Within DFT-PBE, CaHBr [P63/mmc] is found to have a heat of formation of -1.31 eV atom⁻¹.
Within mBJ, SnCSi₂O₈ [Imm2] (remark: doubtful) is found to have a hole conductivity effective mass (directional harmonic mean) of 1.862 m0.
Rb₂SeCl₃I₃ [R3m] (P = 4 GPa) was studied in DFT-PBEsol, where its (V − V0)/V0 equals -17.53 %.
Ta₂N₂PI [Pc] was studied in PET-OMAD-S (machine-learned potential), where its min. optical phonon freq. at Γ (imag. as negative) equals -196.3 cm^-1.